Relaxed structures from a DFT study of these cases:
- the W-H pair (W on Ru's site and interstitial H) in Ru (P63/mmc); 96-site supercell
- W on Ru's site in Ru (P63/mmc); 96-site supercell
- interstitial H in Ru (P63/mmc); 96-site supercell

They can include metastable forms, forms that only their symmetry keeps from distorting, and reference structures, such as a clean host or a free molecule. Many lattices were held, and may come from another functional. Learned potentials proposed many of the starting structures, and made any amorphous part.

A supercell with W in place of Ru and interstitial H (1 H, 95 Ru and 1 W atoms), relaxed in r2SCAN:
97
Lattice="10.8325 0 0 -5.4162 9.3812 0 0 0 12.8055" pbc="T T T"
W 0 1.608 1.098
Ru 2.727 1.574 1.071
Ru 5.416 1.562 1.067
Ru 8.106 1.574 1.071
Ru -1.369 3.921 1.067
Ru 1.369 3.921 1.067
Ru 4.06 3.909 1.067
Ru 6.773 3.909 1.067
Ru 5.416 6.248 1.072
Ru -2.706 6.257 1.067
Ru 0 6.252 1.068
Ru 2.706 6.257 1.067
Ru -4.037 8.571 1.088
Ru -1.358 8.601 1.068
Ru 1.358 8.601 1.068
Ru 4.037 8.571 1.088
Ru 1.367 0.781 3.211
Ru 4.063 0.784 3.207
Ru 6.77 0.784 3.207
Ru 9.465 0.781 3.211
Ru 0 3.145 3.215
Ru 2.709 3.129 3.204
Ru 5.416 3.128 3.2
Ru 8.124 3.129 3.204
Ru -1.355 5.475 3.206
Ru 1.355 5.475 3.206
Ru 4.061 5.474 3.202
Ru 6.771 5.474 3.202
Ru -2.706 7.819 3.209
Ru 0 7.82 3.201
Ru 2.706 7.819 3.209
Ru 5.416 7.817 3.21
Ru 0 1.566 5.329
Ru 2.712 1.571 5.344
Ru 5.416 1.566 5.338
Ru 8.121 1.571 5.344
Ru -1.361 3.911 5.345
Ru 1.361 3.911 5.345
Ru 4.064 3.911 5.336
Ru 6.769 3.911 5.336
Ru -2.708 6.255 5.337
Ru 0 6.257 5.337
Ru 2.708 6.255 5.337
Ru 5.416 6.254 5.335
Ru -4.064 8.595 5.346
Ru -1.353 8.6 5.337
Ru 1.353 8.6 5.337
Ru 4.064 8.595 5.346
Ru 1.354 0.783 7.469
Ru 4.066 0.781 7.471
Ru 6.766 0.781 7.471
Ru 9.478 0.783 7.469
Ru 0 3.127 7.47
Ru 2.709 3.128 7.47
Ru 5.416 3.128 7.471
Ru 8.124 3.128 7.47
Ru -1.354 5.477 7.47
Ru 1.354 5.477 7.47
Ru 4.062 5.472 7.47
Ru 6.77 5.472 7.47
Ru -2.704 7.815 7.471
Ru 0 7.818 7.47
Ru 2.704 7.815 7.471
Ru 5.416 7.816 7.469
Ru 0 1.568 9.603
Ru 2.713 1.569 9.592
Ru 5.416 1.562 9.603
Ru 8.119 1.569 9.592
Ru -1.36 3.908 9.596
Ru 1.36 3.908 9.596
Ru 4.063 3.909 9.605
Ru 6.77 3.909 9.605
Ru 5.416 6.247 9.595
Ru -2.708 6.252 9.601
Ru 0 6.254 9.604
Ru 2.708 6.252 9.601
Ru -4.06 8.591 9.591
Ru -1.352 8.597 9.602
Ru 1.352 8.597 9.602
Ru 4.06 8.591 9.591
Ru 1.39 0.79 11.714
Ru 4.06 0.782 11.735
Ru 6.773 0.782 11.735
Ru 9.443 0.79 11.714
Ru 0 3.142 11.73
Ru 2.707 3.124 11.735
Ru 5.416 3.125 11.739
Ru 8.125 3.124 11.735
Ru -1.355 5.471 11.736
Ru 1.355 5.471 11.736
Ru 4.063 5.471 11.739
Ru 6.77 5.471 11.739
Ru -2.701 7.813 11.731
Ru 0 7.818 11.74
Ru 2.701 7.813 11.731
Ru 5.416 7.777 11.71
H 5.416 9.351 12.761

A supercell with W in place of Ru and interstitial H (1 H, 95 Ru and 1 W atoms), relaxed in r2SCAN:
97
Lattice="10.8325 0 0 -5.4162 9.3812 0 0 0 12.8055" pbc="T T T"
W 0.006 1.56 1.071
Ru 2.724 1.57 1.068
Ru 5.416 1.56 1.068
Ru 8.106 1.568 1.074
Ru -1.367 3.922 1.074
Ru 1.372 3.919 1.073
Ru 4.06 3.907 1.067
Ru 6.77 3.909 1.074
Ru -2.705 6.256 1.068
Ru 0.001 6.252 1.068
Ru 2.706 6.255 1.067
Ru 5.417 6.257 1.067
Ru -4.06 8.582 1.068
Ru -1.356 8.6 1.066
Ru 1.356 8.6 1.068
Ru 4.062 8.579 1.073
Ru 1.365 0.776 3.208
Ru 4.063 0.781 3.205
Ru 6.771 0.781 3.205
Ru 9.471 0.775 3.21
Ru 0.002 3.137 3.21
Ru 2.708 3.126 3.204
Ru 5.416 3.126 3.201
Ru 8.125 3.126 3.206
Ru -1.353 5.472 3.205
Ru 1.355 5.472 3.205
Ru 4.062 5.473 3.199
Ru 6.772 5.473 3.201
Ru -2.707 7.818 3.205
Ru 0.001 7.817 3.201
Ru 2.709 7.817 3.205
Ru 5.417 7.818 3.204
Ru 0.001 1.563 5.327
Ru 2.712 1.569 5.344
Ru 5.416 1.564 5.337
Ru 8.12 1.568 5.344
Ru -1.36 3.91 5.344
Ru 1.361 3.909 5.344
Ru 4.063 3.91 5.334
Ru 6.768 3.91 5.335
Ru -2.709 6.254 5.337
Ru 0 6.256 5.336
Ru 2.709 6.254 5.336
Ru 5.416 6.253 5.334
Ru -4.065 8.593 5.344
Ru -1.353 8.599 5.337
Ru 1.353 8.599 5.336
Ru 4.065 8.593 5.344
Ru 1.357 0.78 7.464
Ru 4.065 0.781 7.47
Ru 6.763 0.779 7.465
Ru 9.478 0.778 7.465
Ru 0.003 3.129 7.465
Ru 2.709 3.128 7.468
Ru 5.414 3.129 7.469
Ru 8.119 3.13 7.463
Ru -1.355 5.48 7.465
Ru 1.355 5.477 7.468
Ru 4.062 5.473 7.47
Ru 6.768 5.473 7.469
Ru -2.706 7.815 7.47
Ru 0 7.818 7.469
Ru 2.705 7.815 7.468
Ru 5.415 7.817 7.468
Ru 0.03 1.546 9.587
Ru 2.71 1.568 9.595
Ru 5.417 1.564 9.602
Ru 8.093 1.554 9.576
Ru -1.361 3.941 9.576
Ru 1.367 3.914 9.592
Ru 4.062 3.909 9.605
Ru 6.761 3.914 9.6
Ru -2.708 6.253 9.602
Ru -0.002 6.255 9.603
Ru 2.707 6.255 9.602
Ru 5.416 6.254 9.605
Ru -4.066 8.596 9.595
Ru -1.353 8.599 9.603
Ru 1.352 8.601 9.603
Ru 4.065 8.586 9.592
H -1.351 2.343 10.666
Ru 1.372 0.772 11.735
Ru 4.062 0.783 11.734
Ru 6.763 0.777 11.74
Ru 2.705 3.127 11.737
Ru 5.417 3.127 11.74
Ru -1.354 5.481 11.74
Ru 1.354 5.471 11.735
Ru 4.061 5.473 11.74
Ru 6.771 5.472 11.74
Ru -2.709 7.818 11.734
Ru 0.001 7.817 11.738
Ru 2.709 7.818 11.735
Ru 5.415 7.82 11.737
Ru 9.47 0.746 11.755
Ru 8.096 3.144 11.759
Ru 0.027 3.152 11.755

A supercell with W in place of Ru and interstitial H (1 H, 95 Ru and 1 W atoms), relaxed in r2SCAN:
97
Lattice="10.8325 0 0 -5.4162 9.3812 0 0 0 12.8055" pbc="T T T"
W 0.003 1.565 1.075
Ru 2.722 1.57 1.067
Ru 5.413 1.563 1.072
Ru 8.109 1.576 1.072
Ru -1.368 3.918 1.068
Ru 1.366 3.918 1.067
Ru 4.059 3.907 1.067
Ru 6.772 3.908 1.068
Ru -2.707 6.255 1.066
Ru -0.002 6.251 1.068
Ru 2.706 6.251 1.072
Ru 5.417 6.256 1.068
Ru -4.061 8.583 1.068
Ru -1.358 8.6 1.068
Ru 1.351 8.598 1.073
Ru 4.065 8.58 1.072
Ru 1.363 0.776 3.21
Ru 4.061 0.782 3.205
Ru 6.769 0.783 3.205
Ru 9.47 0.777 3.209
Ru -0.001 3.138 3.21
Ru 2.707 3.126 3.203
Ru 5.416 3.126 3.201
Ru 8.126 3.127 3.203
Ru -1.354 5.472 3.206
Ru 1.354 5.471 3.205
Ru 4.061 5.472 3.201
Ru 6.772 5.473 3.201
Ru -2.709 7.818 3.206
Ru -0.001 7.817 3.201
Ru 2.708 7.817 3.205
Ru 5.417 7.819 3.203
Ru 0.001 1.564 5.328
Ru 2.712 1.57 5.344
Ru 5.416 1.565 5.338
Ru 8.122 1.57 5.343
Ru -1.36 3.91 5.344
Ru 1.361 3.909 5.344
Ru 4.063 3.91 5.335
Ru 6.77 3.91 5.335
Ru -2.708 6.254 5.339
Ru 0 6.255 5.336
Ru 2.709 6.253 5.338
Ru 5.417 6.253 5.335
Ru -4.064 8.594 5.344
Ru -1.353 8.599 5.336
Ru 1.352 8.598 5.336
Ru 4.067 8.594 5.343
Ru 1.355 0.783 7.469
Ru 4.065 0.781 7.469
Ru 6.763 0.783 7.464
Ru 9.485 0.786 7.463
Ru 0.002 3.127 7.469
Ru 2.709 3.128 7.471
Ru 5.416 3.128 7.469
Ru 8.125 3.132 7.463
Ru -1.353 5.476 7.471
Ru 1.355 5.475 7.469
Ru 4.063 5.471 7.469
Ru 6.77 5.472 7.47
Ru -2.705 7.817 7.471
Ru -0.004 7.816 7.463
Ru 2.706 7.811 7.464
Ru 5.421 7.816 7.463
Ru 0.009 1.569 9.606
Ru 2.712 1.568 9.597
Ru 5.409 1.569 9.599
Ru 8.123 1.601 9.575
Ru -1.361 3.908 9.596
Ru 1.36 3.91 9.597
Ru 4.064 3.91 9.605
Ru 6.771 3.909 9.604
Ru 2.709 6.245 9.599
Ru -2.709 6.254 9.602
Ru 0 6.257 9.603
Ru 5.417 6.255 9.604
Ru -4.067 8.594 9.596
Ru -1.351 8.598 9.603
Ru 1.322 8.581 9.579
Ru 4.094 8.58 9.575
H 2.695 9.374 10.648
Ru 1.362 0.777 11.732
Ru 4.062 0.782 11.736
Ru 0 3.137 11.732
Ru 2.706 3.126 11.737
Ru 5.415 3.124 11.74
Ru 8.125 3.136 11.74
Ru -1.354 5.471 11.734
Ru 1.354 5.472 11.736
Ru 4.059 5.473 11.74
Ru 6.77 5.472 11.739
Ru -2.709 7.818 11.734
Ru -0.008 7.813 11.743
Ru 5.424 7.814 11.74
Ru 6.743 0.798 11.757
Ru 9.497 0.793 11.756
Ru 2.708 7.786 11.757

A supercell with W in place of Ru and interstitial H (1 H, 95 Ru and 1 W atoms), relaxed in r2SCAN:
97
Lattice="10.8325 0 0 -5.4162 9.3812 0 0 0 12.8055" pbc="T T T"
W 0 1.557 1.074
Ru 2.724 1.571 1.068
Ru 5.416 1.561 1.068
Ru 8.108 1.571 1.068
Ru -1.393 3.899 1.087
Ru 1.393 3.899 1.087
Ru 4.059 3.906 1.068
Ru 6.773 3.906 1.068
Ru -2.714 6.259 1.071
Ru 0 6.285 1.091
Ru 2.714 6.259 1.071
Ru 5.416 6.256 1.066
Ru -4.061 8.583 1.066
Ru -1.355 8.6 1.067
Ru 1.355 8.6 1.067
Ru 4.061 8.583 1.066
Ru 1.363 0.776 3.209
Ru 4.061 0.782 3.205
Ru 6.771 0.782 3.205
Ru 9.469 0.776 3.209
Ru 0 3.132 3.215
Ru 2.71 3.125 3.209
Ru 5.416 3.126 3.201
Ru 8.122 3.125 3.209
Ru -1.358 5.474 3.211
Ru 1.358 5.474 3.211
Ru 4.063 5.474 3.201
Ru 6.77 5.474 3.201
Ru -2.71 7.819 3.206
Ru 0 7.822 3.207
Ru 2.71 7.819 3.206
Ru 5.416 7.82 3.203
Ru 0 1.563 5.328
Ru 2.712 1.569 5.345
Ru 5.416 1.564 5.337
Ru 8.12 1.569 5.345
Ru -1.361 3.908 5.345
Ru 1.361 3.908 5.345
Ru 4.064 3.909 5.335
Ru 6.769 3.909 5.335
Ru -2.71 6.254 5.337
Ru 0 6.257 5.338
Ru 2.71 6.254 5.337
Ru 5.416 6.254 5.335
Ru -4.066 8.594 5.344
Ru -1.353 8.599 5.337
Ru 1.354 8.599 5.337
Ru 4.066 8.594 5.344
Ru 1.353 0.782 7.47
Ru 4.066 0.781 7.47
Ru 6.767 0.781 7.47
Ru 9.479 0.782 7.47
Ru 0 3.125 7.47
Ru 2.709 3.127 7.47
Ru 5.416 3.127 7.469
Ru 8.123 3.127 7.47
Ru -1.356 5.477 7.469
Ru 1.356 5.477 7.469
Ru 4.063 5.473 7.469
Ru 6.769 5.473 7.469
Ru -2.706 7.816 7.47
Ru 0 7.819 7.47
Ru 2.706 7.816 7.47
Ru 5.416 7.818 7.47
Ru 0 1.56 9.606
Ru 2.712 1.568 9.595
Ru 5.416 1.563 9.603
Ru 8.121 1.568 9.595
Ru -1.364 3.906 9.591
Ru 1.364 3.906 9.591
Ru 4.064 3.908 9.603
Ru 6.768 3.908 9.603
Ru -2.712 6.255 9.597
Ru 0 6.26 9.597
Ru 2.712 6.255 9.597
Ru 5.416 6.253 9.605
Ru -4.065 8.595 9.596
Ru -1.353 8.599 9.602
Ru 1.353 8.599 9.602
Ru 4.065 8.595 9.596
Ru 1.362 0.777 11.732
Ru 4.06 0.781 11.735
Ru 6.772 0.781 11.735
Ru 9.471 0.777 11.732
Ru 0 3.105 11.714
Ru 2.715 3.121 11.732
Ru 5.416 3.126 11.74
Ru 8.118 3.121 11.732
Ru -1.382 5.488 11.712
Ru 1.382 5.488 11.712
Ru 4.06 5.473 11.739
Ru 6.772 5.473 11.739
Ru -2.709 7.816 11.734
Ru 0 7.826 11.734
Ru 2.709 7.816 11.734
Ru 5.416 7.819 11.735
H 0 4.697 12.802
